[optB88-vdW] intermetallic Co3Al2 (No. 166): magnetic moment per atom = 0.5 μ_B/atom